Computed values

crystal, space group, system, theory, remark, minimum first-shell distance around As [Å]
Mg4Bi2AsPO12, "Amm2, #38", under an applied pressure of 3 GPa, r2SCAN meta-GGA, doubtful: two programs disagree under PBEsol, 1.658